DFT results

compound  symmetry  case  functional  remark  result
native-oxide model for ruthenium consisting of a disordered RuO2 layer on Ru(0001) with 3.8 OH per square nanometre  -  reaction O-[C4H12NSi]* + MoCl5 → O-MoCl4* + [C4H12NSi]Cl* at a full inhibitor layer of bis(dimethylamino)dimethylsilane (bound by SiMe2(NMe2)2 + H* → SiC4H12N* + C2H7N; 1.9 per nm²), less one molecule per cell,, 1.57 nm² supercell, gas pressure 10 Pa  transition-state theory on optB88-vdW//r²SCAN+rVV10  not checked against measurements; a lower path may exist; from a constrained structure, not a true saddle; its electronic state is in doubt; one patch of a glass that a learned potential made; the final products' energy is unknown; with estimated vibrations  log10 of the site-normalized net reaction rate in s⁻¹ at 250 °C, with competing channels neglected -37.0; log10 of the site-normalized net reaction rate in s⁻¹ at 400 °C, with competing channels neglected -25.8; log10 of the site-normalized net reaction rate in s⁻¹ at 550 °C, with competing channels neglected -18.7
single interstitial Rh atom in a-W2C  -  initially placed in the largest voids and relaxed, averaged over sites  r2SCAN  not checked against measurements; a learned potential made the glass; the glass settled further at some sites  solution energy with respect to elemental bulk Rh 0.39 eV
Σ29 (520)[001] symmetric tilt grain boundary in fluorite CoSi2  -  -  PBEsol + Landauer transport  the same calculation in r2SCAN missed its lab check on pure metals' clean boundaries; its magnetic state is unsure  spin-up resistance-area product 4.08 fΩ m²; specific resistance of the spin-down channel 4.08 fΩ m²
TiN  Fm-3m  step along [011] on the (100) surface, unreconstructed, one layer high, from the vicinal (5 -1 1) surface with terraces 7.4 Å wide, second lowest-energy edge termination in PBEsol at midway chemical potentials, whose least coordinated atom is Ti with 3 neighbours, with 0.5 fewer N atoms per period than the crystal and its terraces would have  PBEsol  such dipoles came out smaller than the few measured ones  step dipole moment per repeat unit (positive when it reduces the work function) -0.177 D
diamond cubic silicon  Fd-3m  Na_Si center  r²SCAN with HSE06 band edges  -  0–0 transition energy for electron capture starting from charge state +1 0.65 eV; relaxation energy for electron capture in charge state +1 0.05 eV; emission linewidth at 300 K for electron capture by the +1 charge state 0.12 eV
ZrO2  Pca21  Ti on Zr's site  r²SCAN with HSE06 band edges  this method missed its lab check  lowest stable charge state -2 e
reaction CH2NC(CH3)NC* + O* → CHNC(CH3)NC* + OH* on the Ni(111) surface  -  -  rev-vdW-DF2  not checked against measurements  ΔE_r (each adsorbed species calculated separately) 0.04 eV
cobalt  Fm-3m  B_i center, FM, ground-state site, B–Co CN = 6, μ_B from B2H6 less the released H2  PBEsol on rescaled RPBE geometries  the same calculation in RPBE missed its lab check on heats of solution  solution energy E_sol excluding zero-point energy 0.25 eV; E_sol incl. RPBE ZPE -0.07 eV
zinc sulfide  F-43m  (110) surface plane, S atom 2.05 Å beneath the outermost atom of a relaxed 1×1 slab, Zn–S-terminated on both sides, thickness 19.1 Å, interlayer spacing 1.91 Å at the cleavage plane  r2SCAN  -  z − z_bulk (z along the outward surface normal) -0.02 Å; displacement parallel to the surface from the ideal bulk site 0.01 Å; partial charge from Bader analysis -0.94 e; minimum S-Zn distance 2.278 Å
Al7 B1 N8  Cm  Cl_i center, atomically ordered alloy  HSE06  -  shortest Cl–B bond length, q = -1 1.79 Å
Hacac adsorbed on Ru/Si-terminated CsCl-type RuSi(110)  -  Hacac: acetylacetone (enol)  r²SCAN+rVV10//rev-vdW-DF2  the same calculation in rev-vdW-DF2 missed its lab check on binding energies  adsorption free energy in the harmonic approximation at 200 °C and 10 Pa 0.59 eV; adsorption free energy in the harmonic approximation at 300 °C and 10 Pa 0.90 eV; adsorption free energy in the harmonic approximation at 400 °C and 10 Pa 1.20 eV
wurtzite GaN with 8.33% Lu on the cation sublattice  -  (0001) monodomain film, in-plane biaxial strain +1%, a single quasi-random Ga44Lu4N48 configuration  r2SCAN  not checked against measurements  elastic stiffness coefficient c11 (Voigt notation) 313 GPa; elastic stiffness coefficient c12 (Voigt notation) 119 GPa; elastic stiffness coefficient c13 (Voigt notation) 101 GPa; elastic stiffness coefficient c33 (Voigt notation) 320 GPa; elastic stiffness coefficient c44 (Voigt notation) 92 GPa
cubic boron nitride  -  P_i center, N_defect = 1e20 cm^-3, charge state +3, free-carrier scattering omitted  PBEsol (partly with r²SCAN force constants) + T-matrix and Boltzmann transport  the same calculation in r2SCAN missed its lab check on dopants that give free carriers; the defect's scattering is probably a little low; from a small supercell, whose images affect the defect strongly  lattice thermal conductivity κ_L at 300 K with the defect modeled as a massless force-constant perturbation 340 W/mK
dissociative ionization channel e⁻ + Ta(SH)3 → Ta(SH)2⁺ + SH + 2e⁻ (gas phase, rearranged cation)  -  -  PBE0-D3(BJ)//ωB97X-D3(BJ)  not checked against measurements; a ground state's spin is unsure; the neutral has a lower form  thermodynamic energy threshold E_thr at 0 K 10.05 eV
the reaction SiHBr3* → SiHBr2* + Br* on Si-terminated NbSi2(10-12)  -  -  harmonic transition-state theory on RPBE//rev-vdW-DF2  a lower path, on which other bonds change too, may exist; further bonds break past the saddle  common logarithm of the rate constant of the back reaction in s⁻¹ per site, at 300 °C and unit coverages 0.5; base-10 logarithm of the reactive sticking coefficient at 300 °C -11.2
amorphous Si3N4 with surface densities of 4.3 NH2 and 4.3 NH per nm²  -  reaction N-H* + MoCl5 → N-MoCl4* + HCl at a full inhibitor layer of benzoic acid (bound by PhCOOH + NH2* → C7H5O2* + NH3; 4.3 per nm²), 1.16 nm² supercell, gas pressure 10 Pa  transition-state theory on optB88-vdW//r²SCAN+rVV10  not checked against measurements; a higher saddle may lie on the way; an unconfirmed saddle; its edge-sharing tetrahedra may be unusually reactive; one patch of a glass that a learned potential made; the slab has a lower form; with estimated vibrations  activation energy of the reaction from the adsorbed state, from the local Arrhenius slope at 400 °C 2.58 eV; log10 of the forward rate constant from the adsorbed state (s⁻¹) at 400 °C -8.6; lg of the reactive collision probability at the surface at 400 °C -20.1